Formula; Symmetry; Case; Functional; Remark; Result
gaseous SiH(NHtBu)2; -; name: bis(tert-butylamido)hydridosilicon; ωB97X-D3(BJ); -; "silicon–hydrogen distance (centre to ligand) 1.501 Å; silicon–nitrogen distance (centre to ligand) 1.727 Å; smallest H–Si–N bond angle 108 degrees; maximum H-Si-N angle 113 degrees; angle subtended at Si by two N atoms 107 degrees"
amorphous Ga-Zn oxide (Ga:Zn = 1:5); -; "O atom (bonded to 4 Zn; 3.18 Å from the defect) at an O vacancy (charge 0; the missing O was bonded to 1 Ga and 2 Zn; nearest metals Ga at 1.6 Å, Zn at 1.7 Å, Zn at 2.4 Å, Zn at 2.8 Å and Zn at 2.8 Å)"; r²SCAN; "such values missed their lab check; a learned potential made the glass"; "¹⁷O C_Q 1.37 MHz; EFG asymmetry parameter η 0.85"
Si on Ta's site in amorphous Ta4N; -; mean over sites; RPBE on r2SCAN geometries; "not checked against measurements; a learned potential made the glass; sites were chosen for an easy hop of the host's atom"; "binding energy to a neighboring Ta vacancy (positive = attractive) -0.05 eV; hopping barrier to a neighbouring vacant Ta site 0.79 eV; difference in vacancy-mediated diffusion activation energy from Ta self-diffusion, taken as barrier difference less vacancy binding energy 0.18 eV"
β-Si3N4; P63/m; Ca on Si's site; DD-RSH-CAM; this charge state isn't settled; "nearest-neighbor Ca-N distance (charge state +4) 2.30 Å; displacement of Ca from the lattice site in charge state +4 1.97 Å; nearest-neighbor Ca-N distance (charge state +1) 2.24 Å; displacement of Ca from the lattice site in charge state +1 2.22 Å; nearest-neighbor Ca-N distance (charge state 0) 2.22 Å; displacement of Ca from the lattice site in charge state 0 2.22 Å"
gaseous SnCl2(NMe2); -; name: dichloro(dimethylamido)tin; ωB97M-V//ωB97X-D3(BJ); spin-contaminated; "Cl 3p character of the vertically ionized orbital 38 %; Sn 5s character of the vertically ionized orbital 31 %; Sn 5p character of the vertically ionized orbital 22 %; N 2p character of the vertically ionized orbital 4 %; r.m.s. radius of the orbital that loses an electron on vertical ionisation 2.1 Å"
Cu at the coincidence interface of Ir(111) with Ti-terminated TiN(111); -; one solute atom per 1.02 nm², matched at 16:13 surface cells, rotated by 13.9°, TiN strained by 0.8% and 0.8%; RPBE; "the same calculation in r2SCAN missed its lab check; an idealized interface, with no sites tried inside the TiN; the conductor would break within itself first"; Rice-Wang change in work of separation per solute atom, solute on the TiN fracture surface (negative if embrittling) -0.27 eV
P63mc phase of ZnO incorporating 2.6×10²¹ Y atoms per cm³ in place of 6.25% of its Zn atoms; -; periodic charge-neutral doping, pristine r2SCAN lattice constants, SOC not included; r²SCAN; not checked against measurements; cell volume times rms matrix element of the dopant potential between conduction states separated by 0.60 Å⁻¹ and lying 1.05 eV from the band edge 28 eV Å³
Al(CH3CH(CH2)CH3)I2(ads) on Al3Ta(110) with outermost Al layer; -; -; rev-vdW-DF2; this method missed its lab check; "adsorption energy, with more negative values meaning stronger binding -2.33 eV; reaction energy to form it from solid aluminum and gaseous CH4, HI and H2 -1.73 eV"
reaction IrCp(CO)2(g) + 1/2 HCHO(g) → Ir(s) + CpH(g) + 5/2 CO(g); -; -; ωB97M(2) with measured sublimation enthalpies; the same calculation in ωB97M-V missed its lab check; reaction enthalpy at 298 K 1.57 eV
monoclinic HfO2; P21/c; defect pair of fluorine in an interstitial position and hydrogen in an interstitial position (F(i)–H(i)), net magnetization 1 μB (q = -1), 0 μB (q = -2), metastable geometry for q = -2; HISS; "one charge is never the lowest (negative U); the pair isn't bound at some charges; one charge would lose its carrier to a band; this method missed its lab check"; "(−1/−2) double acceptor level above the valence band 6.60 eV; (−1/−2) double acceptor level below the conduction band -0.02 eV"
surface reaction RuCl(CO)3(ads) + AlH3Cl(ads) → RuHCl(CO)3(ads) + AlH2Cl(ads) on Al-terminated RuAl(100); -; -; r2SCAN+rVV10//rev-vdW-DF2; "the same calculation in rev-vdW-DF2 missed its lab check; only an estimate, as no saddle converged"; Ea relative to separately adsorbed reactants 1.25 eV
near-interface oxygen vacancy in a-SiO2/a-InGaZnO4; -; site in the amorphous InGaZnO4 film, 5.3 Å off interface 2, bonds to 2 indium and 2 zinc; HSE06; one site in one model; "spin-only total magnetic moment of the supercell, charge state 0 0.00 μ_B; shortest Zn-In distance across the vacancy in charge state 0 2.66 Å"
filled skutterudite BaRu4Sb12; -; DFT-r2SCAN optimised crystal structure; r2SCAN + SOC + Boltzmann transport with a constant relaxation time; "the same calculation in r2SCAN missed its lab check on Hall coefficients for a constant mean free path; the mean Hall coefficient's sign depends on the scattering that is assumed"; weak-field ordinary Hall coefficient at 295 K -9.65 ×10⁻¹⁰ m³/C
gas-phase reaction ZnH(NMe2) → Zn(NMe2) + H; -; -; a collision-limit estimate on PBE0-D3(BJ); not checked against measurements; "log10 of the upper-bound first-order rate constant (s⁻¹) in the high-pressure limit at 200 °C -19.1; log10 of the upper-bound first-order rate constant (s⁻¹) in the high-pressure limit at 300 °C -12.8; log10 of the upper-bound first-order rate constant (s⁻¹) in the high-pressure limit at 400 °C -8.4"
gas-phase ion-pair formation e⁻ + TaCl3(OtBu) → TaCl3⁻ + OtBu⁺ (rearranged) + e⁻; -; -; PBE0-D3(BJ)//ωB97X-D3(BJ); "not checked against measurements; a ground state's spin is unsure"; thermochemical reaction threshold ΔE(0 K) 9.14 eV
anatase (TiO2); -; oxygen-site chlorine (ClO), under the most favourable growth conditions for the dopant, Δμ_Cl = -1.9 eV and Δμ_O = -3.99 eV relative to the elemental phases; r2SCAN with HSE06 band edges + a hydrogenic model with r2SCAN's band mass; "not converged with the cell's size; not checked against measurements"; formation energy in the 0 charge state with the Fermi level at the valence band maximum 1.79 eV